DFT results

At the r2SCAN level, an In atom (bonded to 5 O at 2.06 to 2.19 Å) in amorphous indium gallium zinc oxide with an atomic ratio of In:Ga:Zn = 10:1:1 (defect-free, quenched sample 7) (remark: such values missed their lab check, which had only other elements; a learned potential made the glass) shows a C_Q (e²qQ/h) of ¹¹⁵In of 177 MHz and a η_Q of 0.75.
At the LAK on r2SCAN geometries level, an In atom (bonded to 6 O; 3.46 Å from the defect) at an O vacancy holding one H (charge +1; as H on metal; the missing O was bonded to 4 In; nearest metals In at 2.0 Å, In at 2.3 Å, In at 2.5 Å, In at 2.9 Å and Zn at 3.4 Å) in amorphous In-Zn oxide (In:Zn = 5:1) (remark: such values missed their lab check, which had only other elements; a learned potential made the glass) shows a C_Q (e²qQ/h) of ¹¹⁵In of -132 MHz.
According to r2SCAN, an In atom (bonded to 6 O; 3.58 Å from the defect) at an O vacancy holding two H (charge +2; as one H on metal and a hydroxyl; the missing O was bonded to 3 In and 1 Ga; nearest metals Ga at 2.0 Å, In at 2.1 Å, In at 2.2 Å, In at 2.4 Å and In at 3.6 Å) in amorphous In-Ga oxide (In:Ga = 3:1) (remark: such values missed their lab check, which had only other elements; a learned potential made the glass; the sign means little, as η is near 1) has a C_Q (e²qQ/h) of ¹¹⁵In of 214 MHz and a η_Q of 0.92.
According to HSE06 on r2SCAN geometries, an In atom (bonded to 6 O; to 5 O without the defect; 3.84 Å from the defect) at an O vacancy holding two H (charge +2; as one H on metal and a hydroxyl; the missing O was bonded to 2 In and 2 Zn; nearest metals In at 2.1 Å, In at 2.2 Å, Zn at 2.6 Å, Zn at 3.1 Å and Zn at 3.2 Å) in amorphous indium gallium zinc oxide with an atomic ratio of In:Ga:Zn = 2:1:3 (remark: such values missed their lab check, which had only other elements; a learned potential made the glass) has a C_Q (e²qQ/h) of ¹¹⁵In of 94 MHz.